At the MACE-MPA-0 (machine-learned potential) level, Mn3CoGa4 intermetallic in P4/mmm shows an enthalpy of formation of -0.19 eV/atom.
At the MACE-MPA-0 (machine-learned potential) level, CsRb3Rh2Sb4 in Amm2 (remark: without LO-TO splitting) shows a maximum zone-center phonon frequency (no LO-TO splitting) of 216 cm-1.